DFT results

Crystal & System & Theory & Remark & Result \\
\hline
the gas-phase dissociative ionization e⁻ + SnEt2 → SnEt + C2H5⁺ + 2 e⁻ & - & PBE0-D3(BJ)//ωB97X-D3(BJ) & not checked against measurements & thermochemical onset at 0 K 10.24 eV \\
atomic Cl adsorbed on Co/Si-terminated CoSi(100) precovered with 20.5 Co per nm² & simulation cell of 1.17 nm² in the surface plane & rev-vdW-DF2 & - & net adsorbate charge (Bader partitioning of the electron density) -0.50 e; change in surface work function after adsorption 0.15 eV; maximum harmonic vibrational wavenumber of the adsorbate 262 cm^-1 \\
hydrogen interstitial defect in amorphous In-Ga-Zn oxide of metal composition In:Ga:Zn = 3:1:1 & charge state -1, hydroxyl group, bonds O–Ga 1.93 Å, O–Zn 2.08 Å, O–In 2.22 Å, nearest H···O contact 1.59 Å & r²SCAN & a learned potential made the glass; this method's wavenumbers just missed their lab check & O-H stretching vibration wavenumber without anharmonic correction 2760 cm^-1; r(O–H) 1.015 Å; Bader charge on H 0.63 e \\
rock salt Al0.75Sc0.25N with Ge on 12.5% of the cation sites and compensating vacancies on 4.17% of the cation sites & stress-free, one quasi-random Al28Sc12Ge6N48 cell & r2SCAN+rVV10 & - & average Bader charge of Al 2.53 e; average Bader charge of Sc 1.90 e; average Bader charge of Ge 2.08 e; average Bader charge of N -2.21 e \\